DFT results

GaN, Li–B defect pair (Li_Ga–B_Ga), charge -2, atom: Li with 4 N at 2.01 to 2.14 Å, part of the defect
functional: PBEsol ΔSCF on r2SCAN geometries
remark: such values missed their lab check, which had only other elements
Li 1s XPS chemical shift vs. Li on the Ga site (q = -2): 0.25 eV

IrAl3 [P6_3/mmc, No. 194], freestanding 0.77-nm-thick (0001)-oriented thin film, conduction along [11-20] at 300 K, slab of 6 atomic layers cleaved to leave Al 1.32 Å above the underlying Al/Ir plane on each face
functional: RPBE on rescaled r2SCAN geometries
remark: not checked against measurements
ballistic conductance per unit width: 5.46 G₀/nm
area-normalized ballistic conductance: 0.541 ×10¹⁵ S/m²
bulk-normalized ballistic conductance per area: 2.09
electrical conductivity normalized to the bulk value for the same constant relaxation time: 2.24
max(G_up, G_down)/G_total in the ballistic limit: 50 %

reaction COOH* → CO2* + H* on Al-terminated D023-ZrAl3(110)
functional: harmonic transition-state theory on optB88-vdW//rev-vdW-DF2
remark: the same calculation in rev-vdW-DF2 missed its lab check on barriers
log10 k_fwd (s⁻¹) at 200 °C: 1.6
log10 k_fwd (s⁻¹) at 300 °C: 3.6
log10 k_fwd (s⁻¹) at 400 °C: 5.0
log10 k_b (s⁻¹ per site, unit coverages) at 300 °C: 1.1

Gd:HfO2 in the antipolar Pbca phase, 6.25 cation% Gd, with compensating V_O on 1.56% of O sites, on a (111) polar-phase template at 0% epitaxial strain, in its own energetically favored orientation, one Hf30Gd2O63 quasirandom configuration
functional: r²SCAN
remark: not checked against measurements
energy referenced to the polar Pca21 film: -12.9 meV per formula unit

amorphous In-Zn-O with In:Zn = 1:2, In atom (bonded to 5 O at 2.11 to 2.19 Å), pristine, quenched model 7
functional: LAK on r2SCAN geometries
remark: such values missed their lab check, which had only other elements; a learned potential made the glass
¹¹⁵In quadrupole coupling C_Q (eQV_zz/h): 164 MHz

Ni3Si [Pm-3m, No. 221], Cr in solid solution, chemical potentials bounded by the elemental phases or spontaneous vacancy formation, competing compounds not considered
functional: optB86b-vdW on r2SCAN geometries
remark: the same calculation in r2SCAN missed its lab check; this route is in doubt
activation energy for Ni-vacancy-mediated diffusion at equilibrium under Ni-rich conditions, referenced to the most stable site: 3.10 eV
Q (V_Ni mechanism, equilibrium, Si-rich, from the most stable site): 1.88 eV

HfO2(-111) (monoclinic, hydroxylated, terminal OH 2.3/nm², bridging OH 2.3/nm²), band of the bend of OH bonded to Al and Hf (mixed with the Al-C stretch of CH3 bonded to Al and Hf; the lower in wavenumber of 2 such; one mode per cell) at the reacting site after the step O-H* + AlMe3 → O-AlMe2* + CH4, cell covering 1.3 square nanometres
functional: r2SCAN+rVV10
remark: not checked against measurements; the product may have lower forms
absolute IR intensity A per cell (E-field perpendicular to the surface): 2.6 km/mol

Se atom substituting the N of an N dangling bond with two Si back-bonds near the interface of Si4O5N2 with Si(001), 3.7 Å deep in a-Si4O5N2, measured from interface 2
functional: HSE06
remark: one site in one model; not checked against measurements
passivation reaction energy (negative if exothermic) exchanging atoms with trigonal Se and N2 molecules (Fermi level at mid-gap of Si): -0.73 eV

TiZrPb2O6 [R3m, No. 160], Pd substitutional on Pb, Wyckoff 3a site, 9-fold coordinated by O, mean neighbour distance 2.77 Å
functional: r2SCAN with HSE06 band edges
remark: a lower state may be missing; less sure for a partly filled d or f shell; a charge may not be stable; the host's gap is unsure
transition level ε(0/−) measured from the VBM: 2.40 eV
transition level ε(0/−) measured down from the CBM: 1.48 eV
transition level ε(−/2−) measured from the VBM: 2.56 eV
transition level ε(−/2−) measured down from the CBM: 1.31 eV

H2 adsorbed on Ru(0001) precovered with 2.9 PF3 per nm², 1.02 nm² cell
functional: rev-vdW-DF2
Bader net charge Q_ads: -0.03 e
adsorption-induced work function change: -0.12 eV
highest-frequency harmonic mode of the adsorbate: 2338 cm^-1

GaSb [F-43m, No. 216], C_Sb substitutional defect at a 90° Shockley partial with Ga core, Burgers vector 1/6⟨112⟩, line along ⟨110⟩, glide plane (111), core structure: glide set, with the double-period reconstruction, one defect per 17.3 Å of line
functional: r²SCAN
remark: this method missed its lab check in Si; includes the potential of a charged line, which depends on the cell
E_b to the dislocation (q = -1, E_b > 0 attractive): 0.20 eV

amorphous In-Ga-O with In:Ga = 1:2, O atom (bonded to 1 In and 3 Ga at 1.86 to 2.45 Å), pristine, quenched model 5
functional: LAK on r2SCAN geometries
remark: such values missed their lab check; a learned potential made the glass; the sign means little, as η is near 1
oxygen-17 quadrupolar coupling C_Q: -2.40 MHz

SiHCl2 on Si-terminated tetragonal MoSi2(112) with 6.5 preadsorbed Br atoms per nm², 1.24 nm² of surface per periodic cell
functional: RPBE//rev-vdW-DF2
remark: the same calculation in rev-vdW-DF2 missed its lab check on clean surfaces; the surface itself rearranges; the layer rearranges into a higher form than its reference, and a lower one may exist; the layer has a lower arrangement that the search missed
formation energy (gas-phase references: HCl, SiH4, H2): -0.02 eV

reaction Ir(C2H4)2(Cp)* → Ir(C2H4)2* + (Cp)* on Ir(111) precovered with 5.0 O per nm², 1.61 nm² of surface per periodic cell
functional: RPBE//rev-vdW-DF2
remark: the saddle is mainly another motion than the bond's breaking; the reactant is unbound in this method, so this means little
activation energy from the adsorbed reactant: 1.75 eV

C [Fd-3m], Te on C's site, charge +1, 1 unpaired electron
functional: r²SCAN
on-site force constant of Te along the softest direction: 44.8 eV/Å²
on-site force constant of Te along the intermediate principal axis: 57.8 eV/Å²
maximum principal value of the onsite force-constant tensor Φ_ii of the tellurium atom: 58.7 eV/Å²

reaction Ni(CH2CHCH2)(Cp)* → Ni(CH2CHCH)(Cp)* + H* on Al/Ni-terminated NiAl(110) precovered with 22.4 Ni per nm², 0.94 nm² of surface per periodic cell
functional: rev-vdW-DF2
remark: this method missed its lab check on clean surfaces' barriers; the surface itself rearranges; the layer rearranges into a higher form than its reference, and a lower one may exist; the clean surface was searched harder than the layer; only an estimate, as no saddle converged; it binds differently on the clean surface
transition-state energy relative to that on the clean surface, both referenced to the gas phase: -2.97 eV